{"formula": "Si", "sg": "Fd3̄m, no. 227", "case": "platinum replacing silicon at the Shockley partial of 30° character, Burgers vector 1/6⟨112⟩, line along ⟨110⟩, glide plane (111), core structure: glide set, with its core atoms paired along the line, one defect per 15.4 Å of line", "xc": "r2SCAN", "remark": "this method missed its lab check", "binding energy to the dislocation (positive if they attract, Fermi level 0.14 eV above the valence band) [eV]": 0.95, "binding energy to the dislocation (positive if they attract, Fermi level 0.73 eV above the valence band) [eV]": 1.22}
{"formula": "GaAs", "sg": "F4̄3m, no. 216", "case": "interstitial zinc at the 90° Shockley partial with an gallium core, Burgers vector 1/6⟨112⟩, line along ⟨110⟩, glide plane (111), core structure: glide set, with the double-period reconstruction, one defect per 16.0 Å of line", "xc": "dielectric-dependent r²SCAN hybrid on r²SCAN geometries", "remark": "the same calculation in r2SCAN missed its lab check in Si; includes the potential of a charged line, which depends on the cell", "binding energy to the dislocation (positive if they attract, charge +2) [eV]": 1.50}
{"formula": "SiC", "sg": "F-43m", "case": "Si vacancy at the Si core of the Lomer edge dislocation, Burgers vector 1/2⟨110⟩, line along ⟨110⟩, glide plane (001), core structure: 5/7 ring, one defect per 12.3 Å of line", "xc": "HSE06 on r²SCAN geometries", "remark": "the same calculation in r2SCAN missed its lab check in Si; the crystal between the cell's cores is strongly sheared; a neighbour fills the vacancy at the core or in the bulk", "binding energy to the dislocation (positive if they attract, Fermi level 0.34 eV above the valence band) [eV]": 2.89, "binding energy to the dislocation (positive if they attract, Fermi level 2.18 eV above the valence band) [eV]": 3.57}
{"formula": "Ge", "sg": "Fd3̄m, no. 227", "case": "zinc replacing germanium at the Shockley partial of 30° character, Burgers vector 1/6⟨112⟩, line along ⟨110⟩, glide plane (111), core structure: glide set, with its core atoms paired along the line, one defect per 16.1 Å of line", "xc": "HSE06 on r²SCAN geometries", "remark": "the same calculation in r2SCAN missed its lab check in Si; an electronic state is unsure", "binding energy to the dislocation (positive if they attract, charge -2) [eV]": 0.41}
{"formula": "Rh", "sg": "Fm3̄m, no. 225", "case": "substitutional Au (Rh site) at the 1/2⟨110⟩ dislocation of edge character, Burgers vector b = 1/2⟨110⟩, ξ = ⟨112⟩, glide on (111), linear defect density of 1 per 9.3 Å", "xc": "RPBE on PBEsol geometries", "remark": "the same calculation in r2SCAN missed its lab check in other metals", "binding energy to the dislocation (positive if they attract) [eV]": 0.45}
{"formula": "GaN", "sg": "P6₃mc, no. 186", "case": "H replacing N at a mixed edge–screw threading dislocation with an a+c Burgers vector, 1/3⟨11-23⟩ dislocation on (11̄00), line parallel to [0001], energetically preferred core among those found, defect–defect distance along the line 10.4 Å", "xc": "dielectric-dependent r²SCAN hybrid on r²SCAN geometries", "remark": "the same calculation in r2SCAN missed its lab check in Si; may not be converged with the cell's size", "binding energy to the dislocation (positive if they attract, charge +2) [eV]": 3.11}
{"formula": "Mo", "sg": "Im3̄m, no. 229", "case": "Mo-site Ge impurity at the screw dislocation (b = 1/2⟨111⟩), b = 1/2⟨111⟩, line direction ⟨111⟩, defect spacing of 8.1 Å along the line", "xc": "r²SCAN on PBEsol geometries", "remark": "this method missed its lab check in other metals", "binding energy to the dislocation (positive if they attract) [eV]": 0.66}
{"formula": "Ir", "sg": "Fm3̄m, no. 225", "case": "H interstitial at the 60° 1/2⟨110⟩ dislocation, Burgers vector b = 1/2⟨110⟩, ξ = ⟨110⟩, glide on (111), linear defect density of 1 per 8.1 Å", "xc": "r²SCAN on PBEsol geometries", "remark": "this method missed its lab check in other metals", "binding energy to the dislocation (positive if they attract) [eV]": 0.63}